{"formula": "Pca2_1 Hf₀.₅Zr₀.₅O₂ (001) slab in vacuum (6 cation layers)", "case": "P along c, Hf and Zr in alternate planes, 1×2 periodicity, 2 OH⁻ on the positive polar surface and 2 H⁺ on the negative polar surface, doping 1 Be_Hf and 1 V_O per 53 Å², dopant sites in the central layers", "xc": "r²SCAN on r²SCAN+rVV10 geometries", "remark": "not checked against measurements; the doped film is only metastable; includes a rearrangement of a face", "E_sol per Be (wurtzite BeO → monoclinic HfO₂) [eV per Be]": 1.872}